Formula & Symmetry & Method & Result \\
\hline
spinel CuIn₅S₈ & - & DFT-r2SCAN & average Bader charge of Cu 0.59 e; average Bader charge of In 1.43 e; average Bader charge of S -0.97 e \\
CeClF₃ & C2/m & DFT-r2SCAN & energy above hull (E_hull) 56 meV per atom; atomisation energy per atom 5.08 eV per atom; mass per unit volume 4.37 g/cc \\